Q: What does BEEF-vdW give for Co7Ag (P-6m2)?
A: The density of states within about 0.2 eV of the Fermi level is 0.777 states/eV per atom, the spin polarisation near the Fermi level is -64.15 % and the largest spin moment on one atom is 1.695 μB.

Task: estimate the LDA result for InN (P-6m2).
Answer: density of states within about 0.2 eV of the Fermi level 0.179 states/eV per atom and mean Fermi velocity 3.951 10⁵ m/s

Q: What does PBEsol give for Mn2Sc (Fd-3m) (on the lattice of ScOs2)?
A: The density of states within about 0.2 eV of the Fermi level is 1.563 states/eV per atom, the spin polarisation near the Fermi level is 41.63 %, the shear modulus (Hill average) is 31.82 GPa, the Young's modulus (Hill average) is 79.86 GPa, the elastic constant C11 is 78.80 GPa and the elastic constant C12 is 41.96 GPa.

Q: What does AM05 give for K2MgCoH6 (P-3m1)?
A: The density of states within about 0.2 eV of the Fermi level is 0.298 states/eV per atom.

Q: What does r²SCAN give for IrCo3 (Immm)?
A: The density of states within about 0.2 eV of the Fermi level is 0.767 states/eV per atom, the mean Fermi velocity is 4.062 10⁵ m/s, the spin polarisation near the Fermi level is -61.02 % and the largest spin moment on one atom is 2.095 μB.

Task: estimate the r2SCAN+D3(BJ) result for Pt2TiSSe5 (P3m1) (+3% biaxial strain in the (0001) plane, other dimensions held) (remark: doubtful: the average over energy may be far from the value at the Fermi level itself, and can even change the other way).
Answer: density of states within about 0.2 eV of the Fermi level 0.157 states/eV per atom

Q: What does SG4 give for RuCoAg2Al6 (P3m1)?
A: The density of states within about 0.2 eV of the Fermi level is 0.341 states/eV per atom.

Task: estimate the vdW-DF3-opt2 result for NbKS3 (Pm-3m).
Answer: density of states within about 0.2 eV of the Fermi level 0.420 states/eV per atom

Task: estimate the r²SCAN result for Ru2N (I4_1/amd).
Answer: density of states within about 0.2 eV of the Fermi level 1.186 states/eV per atom

Task: estimate the rMS-RPBEl result for RuMo7 (Im-3m) (on the lattice of V7Ru).
Answer: density of states within about 0.2 eV of the Fermi level 0.876 states/eV per atom

Q: What does PBEsol give for NiLiNa2H6 (Fm-3m)?
A: The density of states within about 0.2 eV of the Fermi level is 0.250 states/eV per atom.

Q: What does r²SCAN give for Cu4Pd3Mn (Immm)?
A: The density of states within about 0.2 eV of the Fermi level is 0.287 states/eV per atom, the spin polarisation near the Fermi level is -11.89 % and the largest spin moment on one atom is 4.132 μB.

Task: estimate the HSE06 result for AgTa2Te4 (P3m1).
Answer: density of states within about 0.2 eV of the Fermi level 0.417 states/eV per atom

Q: What does r2SCAN+rVV10 give for Ag2Ta3 (I4/mmm) (on the lattice of Ta3Cu2)?
A: The density of states within about 0.2 eV of the Fermi level is 0.506 states/eV per atom.

Task: estimate the MS-B86bl result for In5Pd4Co (P4/mmm).
Answer: density of states within about 0.2 eV of the Fermi level 0.350 states/eV per atom, spin polarisation near the Fermi level -13.08 % and largest spin moment on one atom 1.229 μB

Task: estimate the r²SCAN result for Rh2NbMg (Fm-3m).
Answer: density of states within about 0.2 eV of the Fermi level 0.772 states/eV per atom, mean Fermi velocity 2.918 10⁵ m/s, elastic constant C11 177.2 GPa and elastic constant C12 196.7 GPa

Task: estimate the WC result for Cr2Ir3Zn (P4/mmm).
Answer: density of states within about 0.2 eV of the Fermi level 0.778 states/eV per atom

Q: What does LAK give for Al2Ga3N4P (R3m) (at 9 GPa)?
A: The density of states within about 0.2 eV of the Fermi level is 0.062 states/eV per atom.

Q: What does r2SCAN+D3(BJ) give for PdAgBr6 (C2/m) (+1.5% biaxial strain in the (001) plane)?
A: The density of states within about 0.2 eV of the Fermi level is 0.353 states/eV per atom, the energy relative to the unstrained cell is 0.909 meV/atom and the mean in-plane stress, positive in tension is 0.375 GPa.

Task: estimate the r²SCAN result for AlInPt6 (P4/mmm).
Answer: density of states within about 0.2 eV of the Fermi level 0.701 states/eV per atom

Q: What does r²SCAN give for MoTa4Nb (C2/m)?
A: The density of states within about 0.2 eV of the Fermi level is 0.994 states/eV per atom, the shear modulus (Hill average) is 66.36 GPa, the Young's modulus (Hill average) is 179.8 GPa, the Poisson's ratio (Hill average) is 0.355, the longitudinal speed of sound in a polycrystal is 4.540 km/s and the transverse speed of sound in a polycrystal is 2.151 km/s.

Task: estimate the PBEsol result for Ru3Nb2Mn3 (Cmmm) (on the lattice of Nb2V3Ru3).
Answer: density of states within about 0.2 eV of the Fermi level 0.557 states/eV per atom, spin polarisation near the Fermi level 50.31 % and largest spin moment on one atom 3.192 μB

Task: estimate the r²SCAN result for GaLuY6O (F-43m).
Answer: density of states within about 0.2 eV of the Fermi level 0.592 states/eV per atom

In experiments on unstrained UPSe (ZrSiS type, P4/nmm), the ordered moment is 1.4 μB (for U).
Q: What does PBEsol give for UPSe (P4/nmm) (+1.6% uniaxial strain along [001])?
A: The density of states within about 0.2 eV of the Fermi level is 1.932 states/eV per atom, the spin polarisation near the Fermi level is 80.65 %, the largest spin moment on one atom is 1.839 μB, the energy relative to the unstrained cell is 1.199 meV/atom and the uniaxial stress, positive in tension is 1.241 GPa.

Q: What does HSE06 give for RhRuZr4 (P4/mmm)?
A: The density of states within about 0.2 eV of the Fermi level is 0.569 states/eV per atom.

Q: What does MS2 give for Cu (Fm-3m)?
A: The density of states within about 0.2 eV of the Fermi level is 0.299 states/eV per atom and the mean Fermi velocity is 10.90 10⁵ m/s.

Q: What does rev-vdW-DF2 give for AuPd2Ta (R-3m)?
A: The density of states within about 0.2 eV of the Fermi level is 0.673 states/eV per atom and the mean Fermi velocity is 5.458 10⁵ m/s.

Q: What does LDA give for Mo2NbSe2Te4 (P3m1)?
A: The density of states within about 0.2 eV of the Fermi level is 0.438 states/eV per atom.

Task: estimate the HSEsol result for Sc2SbS (Pmmn).
Answer: density of states within about 0.2 eV of the Fermi level 0.391 states/eV per atom

Task: estimate the PBEsol+SOC result for MgCo2Pb (P4/mmm) (on the lattice of MgCo2Sn).
Answer: density of states within about 0.2 eV of the Fermi level 0.554 states/eV per atom and largest spin moment on one atom 0.000 μB

Q: What does vdW-DF2 give for Mn2VSi (P4/mmm)?
A: The density of states within about 0.2 eV of the Fermi level is 0.786 states/eV per atom, the mean Fermi velocity is 2.263 10⁵ m/s, the spin polarisation near the Fermi level is -68.81 %, the largest spin moment on one atom is 0.607 μB, the magnetocrystalline anisotropy (positive for an easy axis) is 0.004 meV/atom and the magnetocrystalline anisotropy per volume (positive for an easy axis) is 0.060 MJ/m³.

Task: estimate the r²SCAN result for TaZrK2O6 (Fm-3m) (+1.5% biaxial strain in the (001) plane).
Answer: density of states within about 0.2 eV of the Fermi level 0.536 states/eV per atom, energy relative to the unstrained cell 7.558 meV/atom and mean in-plane stress, positive in tension 5.651 GPa